Computed values

Task: estimate the PBEsol result for the (110) surface of TaWMo2 (Fm-3m) (9.0 Å film).
Answer: surface energy σ 3.19 J/m²

Q: What does PW91 give for the rock-salt ZnO(110) surface (Fm-3m) (10.7 Å film) (remark: doubtful: it includes the strain energy of another functional's geometry)?
A: The surface energy σ is 1.41 J/m².

Q: What does revPBE give for the (010) surface of Pt2GeSi (P21/m) (5.5 Å film) (remark: doubtful: it includes the strain energy of another functional's geometry)?
A: The surface energy σ is 1.26 J/m².

Task: estimate the PBEsol result for the TiO2(10-11) surface (P3121) (7.8 Å film).
Answer: surface energy σ 0.28 J/m²
As measured, TiO2 (rutile, P42/mnm) has a mean surface energy of 2.2 J/m² (surface enthalpy).

Task: estimate the PBEsol result for the Na2Se3(110) surface (Cmc21) (5.8 Å film).
Answer: surface energy σ 0.22 J/m²

Task: estimate the PBEsol+D3(BJ) result for the (110) surface of γ-CuBr (F-43m) (8.1 Å film) (remark: doubtful: it includes the strain energy of another functional's geometry).
Answer: surface energy σ 0.32 J/m²

Task: estimate the PBE result for the RuNiSi4(101) surface (P4/mmm) (9.6 Å film).
Answer: surface energy σ 1.17 J/m²

Q: What does LDA give for the In3AlGaN2As3(010) surface (Cm) (7.8 Å film) (remark: doubtful: it includes the strain energy of another functional's geometry)?
A: The surface energy σ is 0.62 J/m².

Task: estimate the EAM (force field) result for the Al2Cu(10-10) surface (P-3m1) (12.5 Å film).
Answer: surface energy σ 1.24 J/m²

Task: estimate the rigid-ion Morse (force field) result for the MgZn2O3(001) surface (Immm) (4.5 Å film).
Answer: surface energy σ 2.02 J/m²

Task: estimate the optB88-vdW result for the Zr3CN2(10-10) surface (P-3m1) (5.6 Å film) (remark: doubtful: it includes the strain energy of another functional's geometry).
Answer: surface energy σ 3.04 J/m²

Task: estimate the PET-OMAD-S (machine-learned potential) result for the (11-20) surface of BaSrGa3Al (P3m1) (4.4 Å film).
Answer: surface energy σ 0.77 J/m²

Task: estimate the MS2 result for the rutile GeO2(001) surface (P42/mnm) (7.3 Å film) (remark: doubtful: it includes the strain energy of another functional's geometry).
Answer: surface energy σ 2.44 J/m²

Task: estimate the revPBE result for the corundum-type In2O3(0001) surface (R-3c) (9.8 Å film).
Answer: surface energy σ 0.96 J/m²

Task: estimate the PET-OMAD-S (machine-learned potential) result for the PdAuSn8(010) surface (C222) (11.8 Å film).
Answer: surface energy σ 0.39 J/m²

Q: What does PET-MAD-S 1.6 (machine-learned potential) give for the (11-20) surface of TiRh (P-6m2) (7.1 Å film)?
A: The surface energy σ is 2.17 J/m².